[r2SCAN] RbVCl6 (010) [No. 12], film 13.8 angstroms in thickness: IP = 7.5 eV